PET-OMAD-S (machine-learned potential) gives a (100)-oriented Ga$_{3}$Al$_{2}$AsSb$_{4}$ surface [Imm2, no. 44] (8.6 Å thick film) a γ$_{surf}$ of 0.57 J/m2.
DFT-PBE gives the (11-20) surface of HfNbN2 [P-6m2] (9.1 Å film) a γ$_{surf}$ of 2.30 J/m2.